First-principles data

formula, symmetry, case, method, remark, result, measured
ordered Ge0.25Sn0.75O2, C2/m, -, r²SCAN, -, calculated smallest direct gap 1.714 eV, -
intermetallic Ta4W4TiRu, P-1, -, GGA-PBEsol, -, longitudinal speed of sound in a polycrystal 4.808 km/s; transverse speed of sound in a polycrystal 2.432 km/s; elastic Debye temperature 321.3 K, -
intermetallic Mg3RhGa2, Immm, +1% [100] uniaxial strain, PBEsol+DMFT, -, largest lasting moment of a d shell in the paramagnet 0.067 μB; largest instantaneous moment of a d shell 1.048 μB; mass enhancement of the quasiparticles 1.039, -
intermetallic NiCuZnAl, P4mm, fixed PdCuZnAl cell, r²SCAN, -, "density of states within about 0.2 eV of the Fermi level 0.350 states/eV per atom; mean Fermi velocity 8.131 10⁵ m/s; Drude plasma energy (mean over directions) 7.302 eV; Drude plasma energy (in the basal plane) 7.339 eV; Drude plasma energy (along c) 7.228 eV; resistivity times mean free path, ρλ (mean over directions) 8.360 10⁻¹⁶ Ω m²", -
lead selenide PbSe2, I4/mcm, -, AM05, -, volume 26.5 Å³/atom, -
ordered Y2Hf0.5Zr0.5N3, C2/m, -3.6% biaxial (001) strain at constant perpendicular cell length, HSEsol+SOC, -, "density of states within about 0.4 eV of the Fermi level 0.147 states/eV per atom; energy relative to the unstrained cell 61.12 meV/atom; mean in-plane stress, positive in tension -22.43 GPa", -
zinc gallium oxide Zn3GaO4, I-42m, -, SG4, -, density of states within about 0.2 eV of the Fermi level 0.102 states/eV per atom, -
A15 Fe, -, biaxially strained by +2.4% in the (001) plane, GGA-PBEsol, -, "density of states within about 0.2 eV of the Fermi level 1.259 states/eV per atom; spin polarisation near the Fermi level 36.47 %; largest spin moment on one atom 2.207 μB; energy relative to the unstrained cell 17.82 meV/atom; mean in-plane stress, positive in tension 10.24 GPa", "unstrained Fe (γ (fcc)): ordered moment 0.7 μB (for Fe, precipitates in fcc copper, 1.5-4.6 K, neutron diffraction)"
Sc2C, Pnnm, -, MS-B86bl, -, energy of formation -0.42 eV/atom, -
MgHgTe2, I-42d, at 2 GPa, r²SCAN, -, volume 33.0 Å³/atom, -
intermetallic Mn3Mo, Immm, -, GGA-PBEsol, -, bulk modulus 249 GPa, -
Ta2VFe3, R-3m, -, r2SCAN+rVV10, doubtful, density of states within about 0.4 eV of the Fermi level 0.826 states/eV per atom; spin polarisation near the Fermi level 14.84 %; largest spin moment on one atom 2.256 μB, -
AlNbO4, I41md, -, r2SCAN+rVV10, -, hole mass (harmonic mean over directions) 1.711 m_e, -
intermetallic CaMgBi, I4/mmm, -, r²SCAN, without LO-TO splitting, top optical phonon 236 cm-1, -
AgAlSeTe, I212121, -, DFT-LDA, -, mean electron mass 0.11 m_e, -
InGa5AlP7, R3m, -, PET-OMat-S (machine-learned potential), -, shear modulus (Hill average) 44.85 GPa; Young's modulus (Hill average) 111.8 GPa; elastic constant C11 138.9 GPa; elastic constant C12 43.36 GPa; elastic constant C13 35.32 GPa; elastic constant C33 155.0 GPa, -
potassium indium tungsten oxide KInW2O8, P-3m1, -, r²SCAN, without LO-TO splitting, top optical phonon 1018 cm-1, -
intermetallic SrCaPt2Ga, Imm2, biaxially strained by -1% in the (010) plane, r²SCAN, -, lowest optical phonon at the zone centre (negative if imaginary) 86.33 cm⁻¹, -
CoPdAg2In, P3m1, -, PET-OMat-S (machine-learned potential), -, lowest optical phonon at the zone centre (negative if imaginary) 72.98 cm⁻¹, -
intermetallic CuAuSn8, C222, -, HSE, -, density of states within about 0.2 eV of the Fermi level 0.402 states/eV per atom, -
copper mercury lead sulfide Cu2HgPbS4, I-42m, biaxially strained by +1% in the (001) plane, GGA-PBEsol, -, lowest optical phonon at the zone centre (negative if imaginary) 47.36 cm⁻¹, -
Zr3Se2Te4, P-3m1, -, HSE06+D3(BJ), -, volume 26.4 Å³/atom, -
KCaAt3, P63/mmc, -, r²SCAN, -, energy of formation -1.75 eV/atom, -
BeInAlS4, I-4, -, r²SCAN, doubtful, hole mass (harmonic mean over directions) 1.937 m_e, -